Computed values

Compound  Space group  System  Theory  Energy of adsorption of CO from the D4-corrected HSE06 hybrid functional [eV]
tetragonal Ti5ZnSb2 (100) surface  I4/mcm  -  the study of adsorption in HSE06+D4 (starting from r2SCAN's structures)  -4.05
Sr2P2Se6  P21/c  (100) surface  the study of adsorption in HSE06+D4 (starting from r2SCAN+rVV10's structures)  -0.45
RbUCl6  R-3  (11-20) surface  the study of adsorption in HSE06+D4 (starting from r2SCAN+rVV10's structures)  -0.05
AlB2-type hafnium diboride (10-11) surface  P6/mmm  -  the study of adsorption in HSE06+D4 (starting from r2SCAN's structures)  -1.68
half-Heusler TaRuSb (110) surface  -  -  the study of adsorption in HSE06+D4 (starting from r2SCAN+rVV10's structures)  -2.42
rhombohedral LaGdO2 (0001) surface  R-3m  slab: large  the study of adsorption in HSE06+D4 (starting from r2SCAN's structures)  -2.70
Bi2SiO5  Cmc21  (310) surface  the study of adsorption in HSE06+D4 (starting from r2SCAN's structures)  -0.26
orthorhombic indium(I) iodide (InI)  Cmcm  (010) facet  the study of adsorption in HSE06+D4 (starting from r2SCAN+rVV10's structures)  -0.114
tetragonal Cu2InGaTe4 (110) surface  I-4  -  the study of adsorption in HSE06+D4 (starting from r2SCAN's structures)  -0.54
CdP2  Pna21  (100) surface  the study of adsorption in HSE06+D4 (starting from r2SCAN's structures)  -0.32
sulvanite-type copper tantalum telluride (100) surface  -  -  the study of adsorption in HSE06+D4 (starting from r2SCAN+rVV10's structures)  -1.25
β-magnesium molybdate (110) surface  -  -  the study of adsorption in HSE06+D4 (starting from r2SCAN's structures)  -0.34